Calculated properties

Calculations on the (010) facet of orthorhombic ordered PbS0.2Se0.8 (Immm) (12.4 Å film) with DFT-PBE yield a surface energy γ of 0.1 J/m2.
With non-SCC DFTB (tight binding), we obtain for the (0001) surface of alpha-quartz SiO2 (P3221) (5.5 Å film) a surface energy γ of 1.6 J/m2. Experiment gives SiO2 (quartz, P3121) a mean surface energy of 0.78 J/m² (powder).
Calculations on monoclinic NbSnS3Se (Cm) with rVV10 (remark: doubtful: so small a gap may close between the k-points) yield a calculated band gap of 0.1 eV.
Calculations on a neutral Si vacancy (next to 5 Si, 3 Ta and 2 W) in monoclinic TaWSi4 (C2/m) (36-atom cell) with DFT-r2SCAN yield a mean outward NN displacement Δr around the defect of 0.016 angstrom and a maximum change in position of a host atom of 0.085 angstrom.
With LAK, we obtain for beta-tin(IV) nitride a calculated band gap of 0.6 eV. In the lab, Sn3N4 (γ, spinel, Fd-3m) shows a band gap of 1.55 eV.
Calculations on a slab cut parallel to the (100) plane of BaMgGe (about 12 Å thick, with Ag for the outermost Mg) with DFT-PBEsol yield a ⟨dNN⟩ of 2.904 angstrom, a geometric thickness (center to center of the outermost atoms) of 9.620 angstrom and a substituent–host NN distance in the slab of 2.641 angstrom.
With PET-OMat-S (machine-learned potential), we obtain for the (001) facet of orthorhombic barium dibromide (Pnma) (14.8 Å film) a surface energy γ of 0.2 J/m2.
Calculations on the (010) facet of orthorhombic FeCoB2 (Amm2) (5.7 Å film) with DFT-PBE yield a net magnetization of 0.4 μB per atom.
With PBE+D3(BJ), we obtain for the (100) facet of tetragonal In2GaP3 (I-4m2) (8.2 Å film) (remark: doubtful: it includes the strain energy of another functional's geometry) a surface energy γ of 0.8 J/m2.
With PET-OMat-S+D3(BJ) (machine-learned potential), we obtain for a sheet of rhombohedral Sb2Te3 (R-3m) (2 layers) a cleaving energy of 0.4 J/m2.
Calculations on the (100) surface of HfZrNbN3 (P21/m) (16.7 Å film) with DFT-PBE yield a work function φ of 4.2 eV.
Calculations on a sheet of alpha-SnO (P4/nmm) (3 layers) with DFT (LDA) yield an electron affinity (EA) of 4.3 eV. In experiments on SnO (P4/nmm), the electron affinity is 3.8 eV (printed film about 4 nm thick, UPS).
Calculations on a N dopant on an O site (site 3 of 6) in trigonal MgZn5O6 (P3m1) (16.7% N) with PBE+D3 yield a total spin moment per cell of 0.976 μ_B and a maximum local spin moment of 0.879 μ_B.
Calculations on rhombohedral In2NP (R3m) with DFT-PBE yield an electronic density of states near the Fermi level (within about 0.4 eV) of 0.102 states/eV per atom.
With DFT-PBE, we obtain for rhombohedral ordered Sr0.75Ca0.25Si2 (R32) a calculated gap between the highest occupied and lowest unoccupied levels of 0.000 eV.
With rSCAN, we obtain for a slab cut parallel to the (111) plane of Pt (platinum) (about 9 Å thick) a work function φ of 5.8 eV.
Calculations on the (11-20) facet of rhombohedral NiPt (R-3m) (6.7 Å film) with DFT (LDA) (remark: doubtful: it includes the strain energy of another functional's geometry) yield a surface energy γ of 2.9 J/m2.
Calculations on a neutral O vacancy (next to 1 Nb and 2 Ru) in RuNbO4 (Cmmm) (24-atom cell) with DFT-r2SCAN yield a mean outward NN displacement Δr around the defect of -0.386 angstrom and a maximum change in position of a host atom of 0.646 angstrom.
With DFT-r2SCAN, we obtain for the (100) facet of tetragonal PbSn4Se5 (I4/mmm) (8.5 Å film) a ⟨dNN⟩ of 2.785 angstrom, a height difference between the highest and lowest nuclei in the film of 6.817 angstrom and a minimum distance between any two atoms of 2.769 angstrom.
With HSE06@PBE, we obtain for a neutral N interstitial in AlN (F-43m) (32-atom cell) (remark: doubtful) a calculated max. energy gap near EF of 1.753 eV. In experiments on undoped AlN (zincblende, F-43m), the band gap is 5.4 eV (298 K).
Calculations on the (11-20) facet of α-lithium metaaluminate (4.2 Å film) with CHGNet 0.3.0 (machine-learned potential) yield a surface energy γ of 1.6 J/m2.
With BLYP, we obtain for a neutral Li interstitial in tetragonal ordered Si0.5Ge0.25Sn0.25 (P-4m2) (32-atom cell, from the pure elements) (remark: doubtful: it includes the strain energy of another functional's geometry) a defect formation energy of 0.5 eV.
Calculations on a neutral Ru vacancy (site 1 of 5) in monoclinic Ta6NbRu5Cu2 (Pm) (28-atom cell, from the pure elements) with PET-OMat-S (machine-learned potential) yield a defect formation energy of 2.3 eV.
With DFT-r2SCAN, we obtain for rhombohedral AgCu (R-3m) a heat of formation of 0.1 eV/atom.